PBEsol ΔSCF on r2SCAN+rVV10 geometries gives a surface O atom (bonded to 3 In, and to Hf of the adsorbate; 0.2 Å above the adsorbate-free surface's top heavy atom) beside intact adsorbed HfCl4 on bare (111) slab of bixbyite-phase In2O3 (surface coverage 0.56 nm⁻²) (remark: its lab check passed, but had no case like this; partly dissociated, with a bond stretched by over 18%; at best metastable, as a reacted form is lower) an O 1s core ionization energy (relative to the vacuum level of the surface with no adsorbate, calibrated using one experimental peak) of 535.74 eV and an O 1s CLS relative to the substrate component of 0.63 eV.
RPBE predicts that diffusion of the interstitial O along the Σ3 (111)[1-10] symmetric tilt grain boundary in fluorite NiSi2 (remark: not checked against measurements) has an Em along [1-10] of 1.66 eV, an Em along [11-2] of 1.66 eV, an excess migration barrier over bulk for the easiest direction of 0.82 eV and a migration barrier in the easiest direction minus the bulk's, plus the segregation energy of -0.88 eV.
r2SCAN gives ZrO2, o-phase, Pbca, antipolar (film constrained in plane to the (011) net of the polar phase, biaxially strained by +3%, in its own energetically favored orientation) (remark: not checked against measurements) a relative energy (polar Pca2_1 film = 0) of 17.7 meV per formula unit.
RPBE predicts that Pd in hcp Ru at the symmetric tilt grain boundary with boundary plane (10-11) and rotation axis [1-210] (solute coverage of one atom per 0.66 nm²) (remark: the same calculation in r2SCAN missed its lab check) has an impurity segregation energy from substitutional solution in bulk ruthenium, energetically most favourable site (negative if bound) of -0.14 eV.
r2SCAN + one-dimensional multiphonon theory with HSE06 coupling predicts that the Al-H pair (Al_Zr–H_i) in ordered Hf0.5Zr0.5O2 [Pc] (total spin moment of 1 μB in the -1 charge state and 0 μB in the -2 charge state, with a metastable structure in the -2 charge state) (remark: one charge is never the lowest (negative U); one charge would lose its carrier to a band; such values missed their lab check badly, and real capture can be far faster) has an electron-capture cross section of the -1 charge state at 300 K, direct multiphonon process of 2.7e-21 cm².
PBEsol on HSE06 geometries predicts that the In-N pair (In_Sn–N_O) in rutile O2Sn (charge +3, spin 1/2, about C1 symmetry, nucleus: N with 2 O at 1.34 to 1.36 Å and 1 In at 2.29 Å, part of the defect and with the most spin) has a ¹⁴N isotropic hyperfine coupling constant of 24.8 MHz, a nitrogen-14 anisotropic hyperfine parameter (A∥ − a)/2 of 32.0 MHz, a ¹⁴N quadrupole coupling constant e²qQ/h of 4.77 MHz and an atomic spin population (Voronoi partitioning) of 0.530 electrons.
HSE06 ΔSCF on r2SCAN+rVV10 geometries gives a C atom (bonded to 3 H and Al; one of 2 alike) of intact adsorbed AlMe3 on surface-fluorinated (-111)-oriented monoclinic HfO2 (fluorine areal density 18.3 nm⁻²) (surface coverage 0.76 nm⁻²) (remark: not checked against measurements; the surface is metastable, as it has a lower form; partly dissociated, with a bond stretched by over 18%; at best metastable, as a reacted form is lower; a bond of the surface opens) a ΔBE(C 1s) vs. C bonded to 3 H and Al in AlMe3(g) of 0.27 eV.
HSE06 predicts that the N-N pair (N_B–N_B) in hexagonal BN (at the measured lattice, charge -1, spin 1/2, about C1 symmetry, nucleus: B with 3 N at 1.45 to 1.48 Å, 2.49 Å from the atom with the most spin) (remark: a lower, rearranged state exists) has a ¹¹B quadrupolar coupling constant CQ of 3.38 MHz, a quadrupolar asymmetry parameter ηQ of 0.13, an atomic spin population (Voronoi partitioning) of 0.035 electrons, a Ns↑ − Ns↓ in the atom's PAW sphere of 0.003 electrons and a site-projected net spin of p character (PAW sphere) of 0.020 electrons.